DFT results

Ta2Nb3Mo [Cmmm] was studied in r2SCAN, where its real relative permittivity (n² − k²) at 633 nm equals -1.3 and its imaginary part of the relative permittivity at 633 nm equals 21.